Relaxed structures from a DFT study of Y on Sn's site next to Y on Sn's site in SnO (P4/nmm)

They can include metastable forms, forms that only their symmetry keeps from distorting, and reference structures, such as a clean host or a free molecule. Many lattices were held, and may come from another functional. Learned potentials proposed many of the starting structures, and made any amorphous part.

A supercell with the defect (60 O, 58 Sn and 2 Y atoms), relaxed in r2SCAN:
120
Lattice="-3.8079 -7.6159 9.8774 7.6159 3.8079 9.8774 -7.6159 11.4238 0" pbc="T T T"
Sn -2.871 4.744 1.187
Sn -6.661 8.6 1.19
Sn -0.993 -0.972 3.779
Sn -0.986 2.839 3.785
Sn -4.717 2.859 3.78
Sn -4.735 6.697 3.772
Sn -4.771 10.47 3.797
Sn -0.89 6.714 3.851
O -2.895 -1 4.949
O 0.924 -0.954 4.931
O -1.005 0.923 4.937
O -4.748 0.959 4.919
O 0.923 2.81 4.907
O -4.699 4.823 4.913
O -0.944 4.78 4.92
O -6.653 6.665 4.909
O -2.814 6.732 4.926
O -8.578 8.542 4.913
O -2.872 10.445 4.91
O -2.848 2.871 4.996
O -4.782 8.573 4.958
O -4.764 12.359 4.96
O -0.879 8.555 5.109
Sn -2.875 -2.894 6.068
Sn -2.893 0.928 6.096
Sn 0.923 0.927 6.087
Sn 0.955 4.711 6.088
Sn -6.63 4.784 6.073
Sn -2.843 4.798 6.087
Sn -6.69 8.558 6.08
Sn -2.874 8.59 6.124
Sn -2.834 12.384 6.084
Sn -4.786 2.89 8.564
Sn -4.825 -1.021 8.67
Sn -0.923 -1.025 8.684
Sn 2.865 2.838 8.721
Sn -8.586 2.908 8.73
Sn -0.9 2.891 8.658
Sn -8.546 6.636 8.739
Sn -4.759 6.715 8.697
Sn -0.914 6.682 8.73
Sn 2.863 6.653 8.734
Sn -4.754 10.457 8.729
Sn -0.904 10.487 8.74
Sn -0.955 14.273 8.718
O -4.829 0.952 9.721
O -2.857 2.922 9.715
O -2.879 -4.79 9.825
O -2.882 -1.086 9.799
O -0.888 0.942 9.773
O -6.637 2.898 9.785
O -4.756 4.78 9.752
O -4.823 -2.897 9.875
O -0.934 -2.909 9.881
O 0.942 -0.986 9.877
O -6.68 -0.935 9.932
O 2.838 0.922 9.891
O -8.542 1.012 9.906
O 4.754 2.816 9.883
O -10.483 2.892 9.889
O 0.959 2.864 9.871
O 2.865 4.728 9.869
O -0.941 4.774 9.883
O 6.624 4.751 9.888
O -6.626 6.643 9.925
O 4.723 6.644 9.923
O -2.845 6.679 9.852
O 0.975 6.66 9.894
O -4.753 8.58 9.911
O -0.916 8.574 9.89
O 2.861 8.571 9.886
O -2.824 10.468 9.858
O 0.979 10.491 9.942
O -0.93 12.382 9.888
O -8.534 4.768 9.965
Y -2.876 0.952 10.773
Sn -2.88 4.761 10.932
Sn -2.882 -2.91 10.993
Sn 0.942 0.944 11.002
Sn 4.767 0.933 11.039
Sn -6.634 1.009 10.965
Sn -6.591 4.738 10.994
Sn 0.973 4.752 11.047
Sn -2.828 8.567 11.048
Sn -2.89 -6.652 11.05
Sn 0.954 -2.861 11.058
Sn 4.74 4.729 11.053
Sn 0.966 8.549 11.071
O -3.088 1.858 12.651
Sn -0.962 -4.803 13.646
Sn -1.026 -0.959 13.639
Sn 2.804 -0.952 13.636
Sn -1.174 2.761 13.566
Sn -0.939 10.433 13.635
Sn 2.796 2.859 13.682
Sn -0.941 6.591 13.741
Sn -4.787 6.713 13.679
Y -4.601 2.841 13.847
O -1.001 -2.887 14.739
O 0.841 -0.946 14.746
O -1.009 0.959 14.749
O 0.919 -4.751 14.831
O 2.784 -2.791 14.843
O 2.812 0.893 14.827
O -4.73 4.849 14.83
O 1.045 6.724 14.793
O -2.92 6.791 14.81
O -0.926 8.561 14.837
O -2.856 10.458 14.75
O -2.829 -0.974 14.911
O 0.969 2.868 14.878
O -2.716 2.998 15.07
Sn 0.901 0.971 15.941
Sn 0.867 4.775 15.945
Sn 0.89 -2.827 15.951
Sn -2.867 8.631 15.968
Sn -2.784 0.929 16.082
Sn -2.742 4.934 16.055
Sn 2.797 -0.984 18.593
Sn -0.955 2.864 18.647
